At the r2SCAN level, Ag₂O in P4₂/mnm (remark: doubtful: the cell is unstable against strain in DFT) shows a C11 of 125.8 GPa, a C12 of 123.0 GPa, a C13 of 72.65 GPa, a C33 of 109.6 GPa and a C44 of -39.34 GPa.
At the PET-MAD-S 1.6 (machine-learned potential) level, hexagonal NiSrO₃ in P6₃/mmc shows a mean atomic volume of 12 Å³/atom.
According to r2SCAN, La6MoO12 in R-3 (remark: doubtful) has an effective mass of electrons of 5.59 m₀.
At the SG4 level, Bi₂Ba₅OSe in P4/mmm shows a harmonic mean of the directional hole effective masses of 0.155 m₀, a G_Hill of 20.08 GPa, a Young's modulus (Voigt–Reuss–Hill average) of 50.62 GPa, a C11 of 68.09 GPa and a C12 of 19.91 GPa.
At the HSE06+D3 level, CH₃N₃O₂Se in P1̄ ((010)-plane biaxial strain: -0.8%) shows a computed band gap Eg of 5.1 eV.
At the HSE06 level, Ba2LaTaO6 in P21/c (+2.4% biaxial strain in the (010) plane) shows a computed minimum direct energy gap of 5.059 eV, a strain-induced change in total energy of 12.10 meV per atom and an avg. in-plane stress (+ = tension) of 4.877 GPa.
According to r2SCAN, AuAcTeO₆ in P312 has a mean atomic volume of 15 Å³/atom.
According to HSE06, Ta₂BiInO₈ in I4̄ has a mean atomic volume of 12 Å³/atom.